Calculated properties

## Si(111) contacted by PdSi, with Li segregation
r²SCAN results
γ_int: 0.52 J/m2

## cubic SnTe(100) covered by hexagonal Mg(10-10)
r2SCAN+rVV10 results
remark: this method failed a lab check: work of separation
ideal work of separation (W_sep): 0.84 J/m2